{"formula": "YNbNi2Sn2", "sg": "R3m", "xc": "DFT-LDA", "remark": "doubtful: it includes the strain energy of another functional's geometry", "formation energy [eV/atom]": -0.6}
{"formula": "Y2Zr2S7", "sg": "Fd-3m", "xc": "DFT (PBEsol)", "remark": "doubtful", "hole mass (harmonic mean over directions) [m_e]": 0.263}
{"formula": "rock-salt HgO", "sg": "Fm-3m", "case": "at 12 GPa", "xc": "HSE12s", "theoretical band gap [eV]": 0.0, "measured": "HgO (Pnma) at ambient pressure: band gap = 2.2 eV"}
{"formula": "Zr2IrCo", "sg": "R-3m", "case": "applied [110]–[001] shear of +1.5%", "xc": "PBEsol+DMFT", "largest lasting moment of a d shell in the paramagnet [μB]": 0.714, "largest instantaneous moment of a d shell [μB]": 1.524, "mass enhancement of the quasiparticles": 1.699}
{"formula": "FeTi2Si2", "sg": "C2/m", "case": "under biaxial strain of -3% in the (001) plane", "xc": "DFT (r2SCAN)", "reflectance at 589 nm [%]": 53.86, "refractive index at 589 nm": 3.352, "refractive index at 193 nm": 2.026, "extinction coefficient at 193 nm": 2.073}
{"formula": "TaAl2", "sg": "P6_422", "xc": "MACE-MPA-0 (machine-learned potential)", "formation energy [eV/atom]": -0.2}
{"formula": "FePd4Ni4", "sg": "C2/m", "case": "under biaxial strain of +2% in the (100) plane", "xc": "SevenNet-l3i5 (machine-learned potential)", "volume [Å³/atom]": 13}
{"formula": "BaCdCu4O6", "sg": "Pmm2", "xc": "rMS-RPBEl", "density of states within about 0.4 eV of the Fermi level [states/eV per atom]": 0.295}
{"formula": "Ba2Ni4Zn3Ga", "sg": "P-4m2", "xc": "SevenNet-0 (machine-learned potential)", "lowest optical phonon at the zone centre (negative if imaginary) [cm⁻¹]": 13.81}
{"formula": "SO2 (sulfurous anhydride)", "sg": "Aea2", "case": "[010] axis strained uniaxially by +2%", "xc": "r2SCAN+D3(BJ)", "theoretical smallest direct gap [eV]": 3.596}
{"formula": "Sc2GaAl3", "sg": "R-3m", "xc": "r2SCAN+SOC", "density of states within about 0.2 eV of the Fermi level [states/eV per atom]": 0.529}
{"formula": "C2HCl5", "sg": "Pnma", "case": "[001] axis strained uniaxially by +2.4%", "xc": "rVV10", "electron effective mass [m_e]": 1.98}
{"formula": "Hf2ZrMo3N6", "sg": "P-62m", "xc": "TPSS", "density of states within about 0.4 eV of the Fermi level [states/eV per atom]": 0.304}
{"formula": "TiCuSi", "sg": "P6_3/mmc", "xc": "OFR2", "formation energy [eV/atom]": -0.5}
{"formula": "Hf3Fe2Cu", "sg": "P4/mmm", "xc": "DFT (r2SCAN)", "volume [Å³/atom]": 16}
{"formula": "Au3Cu2", "sg": "R-3m", "case": "with the lattice vectors of Pd3Cu2", "xc": "DFT (r2SCAN)", "bulk modulus [GPa]": 283}
{"formula": "zinc-blende InP", "sg": "F-43m", "xc": "DFT (r2SCAN)", "hole mass (harmonic mean over directions) [m_e]": 0.166, "measured": "hole mass = 0.64 m_e"}
{"formula": "SnO (tin(II) oxide)", "sg": "Cmce", "xc": "mBEEF", "electron effective mass [m_e]": 0.33}
{"formula": "WSiC2", "sg": "R3m", "case": "[1-100] axis strained uniaxially by +1.6%", "xc": "r2SCAN+rVV10", "density of states within about 0.2 eV of the Fermi level [states/eV per atom]": 0.389, "mean Fermi velocity [10⁵ m/s]": 3.484}
{"formula": "NaSrHfNbO6", "sg": "P4/nmm", "xc": "DFT (PBEsol)", "energy relative to the F-43m order [meV/atom]": 20.29}
{"formula": "MnN", "sg": "I4/mmm", "case": "+1% biaxial strain in the (001) plane", "xc": "DFT (r2SCAN)", "density of states within about 0.4 eV of the Fermi level [states/eV per atom]": 0.298, "largest spin moment on one atom [μB]": 3.471, "orbital moment of the most magnetic element [μB]": -0.005, "energy relative to the unstrained cell [meV/atom]": 2.455, "mean in-plane stress, positive in tension [GPa]": 4.196, "measured": "unstrained MnN (θ, tetragonally distorted rocksalt, I4/mmm): ordered moment = 3.3 μB (for Mn, 298 K, neutron powder diffraction)"}
{"formula": "Zr4PtIn2Ga", "sg": "I4/mmm", "xc": "r2SCAN+SOC", "density of states within about 0.4 eV of the Fermi level [states/eV per atom]": 0.665}
{"formula": "PbSn2S3", "sg": "Immm", "xc": "mTASK", "theoretical smallest direct gap [eV]": 0.437}
{"formula": "Ti6Co4Si3Ge3", "sg": "Amm2", "xc": "BEEF-vdW", "remark": "doubtful: it includes the strain energy of another functional's geometry", "formation energy [eV/atom]": -0.6}